With r2SCAN meta-GGA, we obtain for TaZrScB<sub>6</sub> (No. 187) a ΔE<sub>f</sub> of -0.98 eV atom⁻¹.
With HSE06 hybrid DFT, we obtain for ZnBaF<sub>4</sub> (No. 121) a net spin moment of 0.00 μB/atom.
With r2SCAN+U, we obtain for CoNiKF<sub>6</sub> (No. 10) a cell volume per atom of 13.4 Å³/atom.
With DFT (PBE), we obtain for CsMgBr3 (P6_3/mmc) a mass density of 3.75 g/cm³, a signed distance to the hull of all other phases (positive above) of -20 meV per atom and a cohesive energy (E<sub>coh</sub>) of 2.94 eV atom⁻¹.
With r2SCAN meta-GGA, we obtain for CsGaHP3O10 (C2) a calculated smallest direct gap of 5.76 eV.
Calculations on PdNaF<sub>3</sub> (No. 62) with HSE06 hybrid DFT yield a calculated smallest direct gap of 3.84 eV, a mass density of 4.62 g/cm³ and a signed distance to the hull of all other phases (positive above) of 23 meV per atom.
With r2SCAN meta-GGA, we obtain for PbZn<sub>2</sub>Sb<sub>2</sub> (No. 108) a net spin moment of 0.00 μB/atom.
Calculations on AuBa<sub>2</sub>As (No. 225) with DFT (PBE) yield a ΔE<sub>f</sub> of -0.98 eV atom⁻¹.
Calculations on Gd<sub>2</sub>CI<sub>2</sub> (No. 164) with r2SCAN+rVV10 (remark: the magnetic order is undecided) yield a largest atom-resolved magnetic moment of 6.98 μ_B, a saturation magnetic polarisation J<sub>s</sub> of 0.00 T and a min(E<sub>non</sub>-FM) − E<sub>FM</sub> of -1 meV per magnetic atom.
Calculations on Na2Fe(CO3)2 (P-1) with r2SCAN+U yield a mass density of 3.15 g/cm³ and a signed distance to the hull of all other phases (positive above) of 0 meV per atom.
With r2SCAN+U, we obtain for IrFeBaNaO<sub>6</sub> (No. 146) a largest atom-resolved magnetic moment of 3.91 μ_B, a saturation magnetic polarisation J<sub>s</sub> of 0.00 T and a min(E<sub>non</sub>-FM) − E<sub>FM</sub> of -61 meV per magnetic atom.
With r2SCAN+rVV10, we obtain for TaLiF<sub>6</sub> (No. 148) a mass density of 5.08 g/cm³, a signed distance to the hull of all other phases (positive above) of -70 meV per atom and a cohesive energy (E<sub>coh</sub>) of 5.42 eV atom⁻¹.